Simulation summary

| Crystal | Space group | Case | Functional | Remark | Result |
|---|---|---|---|---|---|
| Zr3CN | R-3 | - | PBEsol | - | incompressibility 198 GPa |
| Hf3ZrS8 | P-3m1 | - | r2SCAN+D3(BJ) | - | calculated minimum direct band gap 1.419 eV |
| SnGeO4 | P2/c | - | HSE06 | - | calculated minimum direct band gap 3.556 eV |
| Cs2ZrBr3Cl3 | P1 | - | LDA | - | E_f -2.3 eV atom⁻¹ |
| IrPtAl2 | P4/mmm | - | optB88-vdW | - | lowest optical phonon frequency at Γ (imaginary shown as negative) 32.14 1/cm |
| Ag2GeSeTe2 | Cmc21 | - | GW (G0W0@r2SCAN) | - | calculated minimum direct band gap 0.575 eV |
| KNaS | P4/nmm | - | AM05 | - | calculated bandgap energy 2.5 eV |
| Hf3Te2 | I4/mmm | +0.75% biaxial strain in the (001) plane | rVV10 | - | lowest optical phonon frequency at Γ (imaginary shown as negative) 56.71 1/cm |
| NaIrTe2 | P-3m1 | - | SevenNet-0 (machine-learned potential) | - | shear modulus (VRH average) 13.75 GPa; Hill-averaged Young's modulus 37.69 GPa; single-crystal elastic constant C11 84.84 GPa; single-crystal elastic constant C12 53.51 GPa; single-crystal elastic constant C13 33.77 GPa; single-crystal elastic constant C33 51.52 GPa |
| TiAs2 | P6422 | - | HSE06 | - | volume per atom 16 Å³ per atom |
| NaCa2AlS4 | I-42m | - | DSH | - | calculated bandgap energy 5.3 eV |
| Ca3Cd2Cu2As4 | P-3m1 | biaxially strained by -2.25% in the (11-20) plane | LDA | - | volume per atom 20 Å³ per atom |
| Si3C | P-3m1 | +1% [11-20] uniaxial strain | r2SCAN | without LO-TO splitting | top zone-centre optical mode 740 1/cm |
| V2Al | Cmcm | - | AM05 | - | electronic density of states near the Fermi level (within about 0.2 eV) 0.907 states/eV per atom |
| MgLaPd2Si | I-4m2 | - | PBEsol | - | resistivity ρ at 300 K 53 μΩ-cm |
| CrBr2Cl | P1 | - | HSE06 | - | calculated bandgap energy 3.2 eV |
| HfPd3Au2 | Cmmm | - | optB86b-vdW | doubtful: it includes the strain energy of another functional's geometry | E_f -0.6 eV atom⁻¹ |
| Cs2AuAs | Cmcm | under 8 GPa | HISS+SOC | - | calculated bandgap energy 1.1 eV |
| Zr3RhCu2Al3 | P-62m | - | r2SCAN | - | resistivity ρ at 300 K 58 μΩ-cm |
| Cd3InGa2P3Se3 | Cm | - | HSE06 | - | ω_max(Γ) of the simulation cell 348.9 1/cm; mixing enthalpy with respect to R3m CdInPSe and R3m CdGaPSe -2.278 meV per atom |
| In2GaAl2Sb5 | Imm2 | - | LDA | - | isotropic aggregate V_P 4.127 km s⁻¹; aggregate shear-wave velocity V_S 2.319 km s⁻¹; Debye temperature derived from elastic moduli 246.5 K |
| hcp Cu | - | - | r2SCAN | - | basal-plane ρλ 6.609 10⁻¹⁶ Ω m²; ρ × λ parallel to the c axis 6.739 10⁻¹⁶ Ω m² |
| CsLaO2 | R3m | - | LDA | doubtful | reciprocal of the direction-averaged inverse hole effective mass 1.969 m₀ |
| B4N2PAs | R3m | - | GFN1-xTB (tight binding) | without LO-TO splitting | top zone-centre optical mode 1012 1/cm |
| RuPb2 | I4/mcm | - | HSE06 | - | lowest optical phonon frequency at Γ (imaginary shown as negative) 61.29 1/cm |
| Li2NbBiO6 | R-3 | - | PBEsol | - | long-wavelength index of refraction (isotropic average) 2.557 |
| Au2In3 | P-3m1 | constrained to the Ir2In3 lattice | PBEsol | - | ρ × λ parallel to the c axis 10.32 10⁻¹⁶ Ω m² |
| CaLa2InS | P4/mmm | - | WC | - | incompressibility 52 GPa |
| AlVO4 | Cmcm | - | PBEsol+DMFT | - | maximum PM-phase persistent d-shell moment 0.064 μ_B; largest instantaneous d-shell magnetic moment 1.472 μ_B |
| HfS3 | P21/m | -3% [010] uniaxial strain | r2SCAN+D3(BJ) | - | volume per atom 20 Å³ per atom |
| K4Na2PBi | P-6m2 | - | HISS | - | incompressibility 16 GPa |
| wurtzite BeS | - | - | SevenNet-l3i5+D3(BJ) (machine-learned potential) | - | volume per atom 14 Å³ per atom |